| compound | symmetry | functional | result |
|---|---|---|---|
| Ca2IrPtZn | Cm, No. 8 | r²SCAN | cell length a 7.031 Å; lattice parameter b 8.698 Å; c 4.146 Å; density 8.640 g cm⁻³; average nearest-neighbor distance 2.735 Å; Pt–neighbour distance averaged over the 10 closest atoms 2.901 Å |
| TaAsP | P4/nmm, No. 129 | OFR2 | density of states within about 0.2 eV of the Fermi energy 0.360 states/eV per atom |